According to PBEsol + Landauer transport, H at the Σ5 (310)[001] symmetric tilt grain boundary in bcc W (interstitial, 1.26 solute atoms per nm²) (remark: the same calculation in r2SCAN missed its lab check on pure metals' clean boundaries; may not be converged) has a specific resistance added to the clean boundary's of 0 fΩ m², a specific resistance of 1.03 fΩ m², a mean electron reflection probability of 49.5 % and a Landauer conductance per area of 0.4802 ×10¹⁵ S/m².
At the PBEsol + Landauer transport level, W in the Σ19 (331)[1-10] symmetrical tilt grain boundary of fcc Cu (substituted for Cu, areal solute concentration 0.9 atoms/nm²) (remark: the same calculation in r2SCAN missed its lab check on pure metals' clean boundaries; may not be converged) shows a specific resistance added to the clean boundary's of 0.28 fΩ m², a specific resistance of 0.531 fΩ m², a mean electron reflection probability of 38.1 % and a Landauer conductance per area of 0.7165 ×10¹⁵ S/m².
At the r2SCAN + Landauer transport level, Cu at the Σ3(112)[1-10] symmetric tilt GB in fcc Al (substituted for Al, areal solute concentration 1.28 atoms/nm²) (remark: this method missed its lab check on pure metals' clean boundaries; the solute changed the boundary's structure; may not be converged) shows a specific resistance added to the clean boundary's of -0.028 fΩ m², a specific resistance of 0.311 fΩ m², a mean electron reflection probability of 30.6 % and a Landauer conductance per area of 0.9836 ×10¹⁵ S/m².
According to r2SCAN + Landauer transport, C solute at the Σ9 (114)[1-10] STGB in fcc Rh (interstitial solute, areal density 3.26 nm⁻²) (remark: this method missed its lab check on pure metals' clean boundaries; may not be converged) has a specific resistance added to the clean boundary's of 0.129 fΩ m², a specific resistance of 0.538 fΩ m², a mean electron reflection probability of 56.0 % and a Landauer conductance per area of 1.041 ×10¹⁵ S/m².